Calculated properties

| Compound | Space group | System | Method | Remark | Result |
|---|---|---|---|---|---|
| wurtzite GaN | P6_3mc | tungsten at an interstitial site, μ_tot(q = +3) = 1 μB, μ_tot(q = +2) = 2 μB, q = +2 in a metastable atomic configuration | HSE06 | from an extrapolated curve; such barriers missed their lab check, and real ones can be far lower | classical thermal barrier for electron capture from the 1D configuration-coordinate model, starting charge state +3 0.19 eV; classical hole-capture energy barrier from the crossing of the configuration-coordinate curves, initial charge +2 0.72 eV |
| 4H-SiC | P63mc | Co on Si's site, on the hexagonal site of Si, net spin 3 μB at charge 0 and 4 μB at charge -1, in a metastable form at charge 0 | r2SCAN | the spin is unsure; a lower electronic state was found; such barriers missed their lab check, and real ones can be far lower | classical thermal barrier for electron capture from the 1D configuration-coordinate model, starting charge state 0 1.68 eV; Marcus barrier for electron capture in charge state 0 1.99 eV; activation barrier for capture of a hole at charge -1, Marcus model 0.24 eV |
| m-HfO2 | - | beryllium-for-hafnium substitution, N↑ − N↓ equivalent to 1 μB at q = -1 and 0 μB at q = -2 | r2SCAN | it has rearranged away from the named sites; one charge is never the lowest (negative U); the host also self-traps holes; from an extrapolated curve; such barriers missed their lab check, and real ones can be far lower | classical hole-capture energy barrier from the crossing of the configuration-coordinate curves, initial charge -2 0.12 eV; activation barrier for capture of a hole at charge -2, Marcus model 0.14 eV |
| InGaZnO4 | P2/m | vacancy of In next to a vacancy of O, with its cations ordered, on the In site with 6 O neighbours at a mean 2.19 Å and the O site with 3 In + 1 Zn neighbours at a mean 2.12 Å, net spin 1 μB at charge 0 and 0 μB at charge -1 | DD-r²SCAN | from an extrapolated curve; such barriers missed their lab check, and real ones can be far lower | classical hole-capture energy barrier from the crossing of the configuration-coordinate curves, initial charge -1 0.10 eV |
| quartz (O2Si) | P3_221 | silver at an interstitial site, N↑ − N↓ equivalent to 1 μB at q = +2 and 0 μB at q = +1 | r2SCAN | one charge would lose its carrier to a band; such barriers missed their lab check, and real ones can be far lower | classical hole-capture energy barrier from the crossing of the configuration-coordinate curves, initial charge +1 0.46 eV |
| c-Si | - | substitutional gold atom, N↑ − N↓ equivalent to 1 μB at q = 0 and 0 μB at q = -1 | DD-r²SCAN | the spin is unsure; the carrier changes its orbital on the way; from an extrapolated curve; such barriers missed their lab check, and real ones can be far lower | classical thermal barrier for electron capture from the 1D configuration-coordinate model, starting charge state 0 0.39 eV; classical hole-capture energy barrier from the crossing of the configuration-coordinate curves, initial charge -1 0.47 eV |
| β-N4Si3 | P6_3/m | silicon antisite on the nitrogen site, N sublattice position coordinated by 3 Si atoms, mean separation 1.74 Å, total spin magnetization 1 μB (charge state 0), 0 μB (charge state -1), metastable state of the 0 defect | r2SCAN | one charge is never the lowest (negative U); from an extrapolated curve; such barriers missed their lab check, and real ones can be far lower | classical hole-capture energy barrier from the crossing of the configuration-coordinate curves, initial charge -1 0.34 eV |
| beta-Ga2O3 | C2/m | Te on O's site, on the O site with 3 Ga neighbours at a mean 1.91 Å, net spin 0 μB at charge +6 and 1 μB at charge +5, in a metastable form at charge +6 | HSE06 | it has rearranged away from the named sites; the same atoms are lower as another defect; one charge is never the lowest (negative U); an unsure charge correction; the host also self-traps holes; such barriers missed their lab check, and real ones can be far lower | classical hole-capture energy barrier from the crossing of the configuration-coordinate curves, initial charge +5 0.02 eV; activation barrier for capture of a hole at charge +5, Marcus model 0.01 eV |
| alpha-Al2O3 | - | cobalt at an interstitial site, N↑ − N↓ equivalent to 3 μB at q = +2 and 2 μB at q = +1 | DD-r²SCAN | such barriers missed their lab check, and real ones can be far lower | classical hole-capture energy barrier from the crossing of the configuration-coordinate curves, initial charge +1 2.43 eV; activation barrier for capture of a hole at charge +1, Marcus model 2.40 eV |
| baddeleyite (O2Zr) | - | hydrogen at an interstitial site, N↑ − N↓ equivalent to 0 μB at q = +1 and 1 μB at q = 0 | DD-r²SCAN | one charge is never the lowest (negative U); from an extrapolated curve; such barriers missed their lab check, and real ones can be far lower | classical thermal barrier for electron capture from the 1D configuration-coordinate model, starting charge state +1 0.01 eV; Marcus barrier for electron capture in charge state +1 0.03 eV |